crystal	space group	system	theory	result
Ta-Ti-Pt compound Ta₂Ti₃Pt₃	Cmmm	-	PBEsol	DOS near EF (about ±0.4 eV) 1.000 states/eV per atom; mixing enthalpy with respect to Cmmm Ta₅Pt₃ and Cmmm Ti₅Pt₃ 4.005 meV/atom
Co₇Ge₃Si	P3m1	Sb on the Ge site (Sb_{Ge}) (8-fold site), doped with 16.7% antimony	EV93	DOS near EF (about ±0.4 eV) 1.086 states/eV per atom; spin polarization near the Fermi level -33.04 %; max. atomic spin moment ms 1.159 Bohr magnetons